DFT results

At the r2SCAN meta-GGA level, the (111) surface of SrIrP [P213] (ending in half a plane of Sr over P and, on the other side, ending in half a plane of Sr over Ir) shows a mean surface energy γ of 1.31 J m-2 and a directionally averaged mean tensile surface stress f of 0.3 N/m.